the gas-phase ligand exchange MnCp2 + AlCl3 → MnCpCl + AlCpCl2 was studied in ωB97X-D3(BJ) (remark: a ground state's spin is unsure), where its length of the first reactant's manganese–carbon bond undergoing reaction equals 2.39 Å, its MBO of the reacting Mn–C bond in reactant 1 equals 1.41 and its Hirshfeld atomic charge on manganese in reactant 1 equals 0.37 e.